Computed values

monoclinic gallium sesquisulfide, S-site As (As_{S}) (site 1 of 3), substitution level 1/24 | r²SCAN | net spin moment of the cell 1 μB | largest spin moment on one atom 0.399 μB
Ga3Al4N7 in R-3m, Zn substituting for Al (site 2 of 2), 25% Zn | GGA-PBEsol (remark: doubtful) | net spin moment of the cell 0.381 μB | largest spin moment on one atom 0.147 μB
PbClBr in Pnma, no. 62, Pb-site In (In_{Pb}), substitution level 1/8 | EV93 | net spin moment of the cell 0.999 μB | largest spin moment on one atom 0.420 μB
indium gallium aluminum nitride (In2GaAlN4) in Amm2, no. 38, neutral Al monovacancy (V_{Al}), 32 atoms per supercell | r²SCAN (remark: doubtful: the cell, or its vacuum, may be too small for this result) | net spin moment of the cell 1 μB | largest spin moment on one atom 0.334 μB
magnesium lanthanum vanadium oxide (MgLa2VO6) in R-3, no. 148, neutral O monovacancy (v_{O}), 30 atoms per supercell | HSE | net spin moment of the cell 5 μB | largest spin moment on one atom 1.786 μB
InBiO4 in Cmmm, N substituting for O (next to 2 Bi and 1 In), 1 in 16 | LDA+SOC | net spin moment of the cell 1 μB | largest spin moment on one atom 0.611 μB | largest orbital moment on one atom, in size 0.005 μB
fergusonite LaNbO4 in C2/c, Cd substituting for Nb, 1 in 4 | GGA-PBEsol | net spin moment of the cell 3 μB | largest spin moment on one atom 0.548 μB
Cs2RbInI4 in P2/m, Mg substituting for In, 1 in 4 | mBEEF | net spin moment of the cell 1.01 μB | largest spin moment on one atom 0.200 μB
barium zirconium lead oxide (Ba3Zr2PbO9) in P-3m1, no. 164, Zr-site Sc (Sc_{Zr}), substitution level 1/6 | r2SCAN+rVV10 | net spin moment of the cell 1 μB | largest spin moment on one atom 0.077 μB
In4P3Sb in P1, no. 1, In-site Pb (Pb_{In}) (site 1 of 8), substitution level 1/16 | MS1 (remark: doubtful: the moment doesn't fit the electron count, so bands are partly filled on this k-mesh) | net spin moment of the cell 0.667 μB | largest spin moment on one atom 0.079 μB
1T-hafnium diselenide in P-3m1, no. 164, Hf-site Ru (Ru_{Hf}), 25% Ru-doped | r²SCAN | net spin moment of the cell 1.905 μB | largest spin moment on one atom 1.158 μB
SrLaCoH6 in F-43m, neutral La interstitial, 36-atom cell | r²SCAN (remark: doubtful) | net spin moment of the cell 11 μB
TiSi4C5 in Cm, P substituting for C (site 3 of 5), 6.67% P | r2SCAN+D3(BJ) (remark: doubtful: the cell isn't fully relaxed) | net spin moment of the cell 0.469 μB | largest spin moment on one atom 0.076 μB
ZnFePO5 in P-1, neutral O vacancy (site 2 of 5), 32-atom cell | r²SCAN | net spin moment of the cell 0.000 μB | largest spin moment on one atom 3.929 μB
cadmium zinc oxide (CdZn3O4) in Pm, no. 6, neutral Cd monovacancy (V_{Cd}) (site 1 of 2), 32 atoms per supercell | r2SCAN+D3(BJ) (remark: doubtful: the moment doesn't fit the electron count, so bands are partly filled on this k-mesh) | net spin moment of the cell 1.748 μB | largest spin moment on one atom 0.433 μB
B3 beryllium telluride, Be-site Ir (Ir_{Be}), substitution level 1/27 | TASK | net spin moment of the cell 2.994 μB | largest spin moment on one atom 1.634 μB